Computed values

## CsSe3Te (space group P21/c), (100) surface plane
r²SCAN+rVV10 results
surface energy: 0.36 J/m²